{"compound": "Rb2BaSnTe4", "space_group": "P2_12_12", "method": "HSE06", "calculated direct band gap [eV]": 1.72, "calculated band-gap energy (incl. SOC) [eV]": 1.57}
{"compound": "NaSi3As3", "space_group": "Pbam", "method": "HSE06", "calculated band gap Eg [eV]": 1.96}
{"compound": "LiIn3AlAs3Se2", "space_group": "Imm2", "method": "r2SCAN+rVV10", "ΔEf [eV/atom]": -0.67}
{"compound": "Na2InIrS4", "space_group": "P2/c", "method": "r2SCAN", "atomic volume [Å³ per atom]": 19.4}
{"compound": "HgTi2O5", "space_group": "P-1", "system": "gap: HSE06, wavelength: 589, thickness: 500", "method": "r2SCAN with independent particles and HSE06's gap", "spread in the absorption edge across light polarizations [eV]": 0.12, "absorption coefficient at 589 nm [per μm]": 0.00, "theoretical maximum solar cell efficiency for a film 500 nm thick [%]": 0.0, "ion-clamped dielectric constant within the independent-particle approximation (IPA)": 4.90, "Vd": 22.4}
{"compound": "Cu4MgNb2Te8", "space_group": "I-4m2", "method": "r2SCAN", "ρ [g cm⁻³]": 5.41, "energy relative to competing phases [meV per atom]": 62, "atomization energy per atom [eV/atom]": 3.63}
{"compound": "Be2SiTe4", "space_group": "I-42m", "system": "temperature: 300", "method": "Boltzmann equation in r2SCAN+rVV10", "average lattice thermal conductivity at 300 K from the Boltzmann transport equation with r2SCAN [W m⁻¹ K⁻¹]": 3.14, "lattice thermal conductivity along the least conductive direction at 300 K (dispersion-corrected r2SCAN) [W m⁻¹ K⁻¹]": 1.04, "lattice thermal conductivity anisotropy ratio κ_max/κ_min at 300 K (BTE, r2SCAN)": 4.03, "mean fractional phonon linewidth ⟨Γ/ω⟩ at T = 300 K from vdW-corrected r²SCAN [%]": 1.6, "proportion of κL due to wave-like phonon tunnelling at 300 K (Boltzmann equation, r2SCAN) [%]": 2.43}
{"compound": "Ba2TiO4", "space_group": "Fmm2", "method": "TASK", "calculated difference between the minimum direct gap and the fundamental gap with the TASK functional [eV]": 0.22}